SrIn2H2 (P-3m1) / GGA-PBEsol / mass density: 5.655 g cm⁻³ / avg. NN distance r_NN: 2.065 Å / a-axis lattice constant: 4.775 Å / c-axis lattice parameter: 4.747 Å / mean first-shell distance at the In site: 1.889 Å
orthorhombic Hf2ZrWN4 (Pmm2) / PET-MAD-S 1.6 (machine-learned potential) / ΔH_f: -1.49 eV/atom
monoclinic Sn5Ge3Si2 (Cm) / DFT-LDA / calculated direct gap E_g,dir: 0.242 eV
hexagonal Ca2AuCuP2 (P-6m2), -1% biaxial strain in the (10-10) plane / r²SCAN / minimum optical phonon frequency ω_min at the Γ point (imaginary modes negative): 73.99 cm^-1
orthorhombic MgCd3S3Te (Pmn21) / r²SCAN+D4 / calculated direct gap E_g,dir: 1.944 eV
trigonal PtCu3Ag2 (P-3m1), on the lattice of NiCu3Ag2 / DFT-LDA / DOS within ~0.2 eV of E_F: 0.306 states/eV per atom
In3GaP2As2 (Amm2) / HSE / minimum optical phonon frequency ω_min at the Γ point (imaginary modes negative): 49.07 cm^-1
MgZn3O4 (I4/mmm) / GGA-PBEsol / volume per atom: 9.7 Å³ per atom
cubic CdLa3O (Pm-3m) / AM05 (remark: without LO-TO splitting) / top zone-centre optical mode: 355 cm^-1
monoclinic MgHg2Be3S6 (Cm) / r²SCAN / total (electronic + ionic) dielectric constant: 10.9
monoclinic AlClBrI (P21/m) / r²SCAN+D3(BJ) (remark: without LO-TO splitting) / top zone-centre optical mode: 551 cm^-1
orthorhombic YRuCu (Imma) / HISS / minimum optical phonon frequency ω_min at the Γ point (imaginary modes negative): 111.9 cm^-1
NiSn (Cmcm) / SevenNet-l3i5 (machine-learned potential) / ΔH_f: -0.19 eV/atom [experiment: NiSn (phase not stated): formation enthalpy -62.7 kJ/mol (298 K)]
rhombohedral CsKGaInCl6 (R3) / HSE / calculated direct gap E_g,dir: 3.022 eV
monoclinic ruthenium tetraphosphide / GLLB-SC / calculated direct gap E_g,dir: 1.270 eV [experiment: band gap 0.38 eV (r, CdP4 type, powder, 300 to 500 K, thermal gap, twice the resistivity activation energy, resistivity vs temperature)]
Mo3SSe3Te2 (P3m1) / rVV10 (remark: without LO-TO splitting) / top zone-centre optical mode: 338 cm^-1
CaMgZn2Al2 (P-3m1) / HSE (remark: doubtful: it includes the strain energy of another functional's geometry) / ΔH_f: -0.16 eV/atom
orthorhombic S (sulfur) (Cmme), at 1.5 GPa / rVV10 / calculated direct gap E_g,dir: 0.543 eV
ZrTaSn2S4Se4 (C2/m) / rVV10 / volume per atom: 23.8 Å³ per atom
tetragonal CoNi5Mg2C2 (I4/mmm) / r²SCAN / spin polarization near E_F: -6.67 % / maximum local spin moment: 1.354 μ_B
rhombohedral Al2PSb (R3m) / MACE-MPA-0+D3(BJ) (machine-learned potential) / volume per atom: 24.1 Å³ per atom
monoclinic YLuF2Cl4 (C2) / GGA-PBEsol / conduction-band effective mass: 1.10 m_0
BeOsPb (I4mm) / MACE-MPA-0 (machine-learned potential) / volume per atom: 16.5 Å³ per atom
wurtzite boron phosphide, +0.8% uniaxial strain along [11-20] / GFN1-xTB (tight binding) / elastic strain energy: 0.801 meV atom⁻¹ / uniaxial stress (+ tensile, − compressive): 2.672 GPa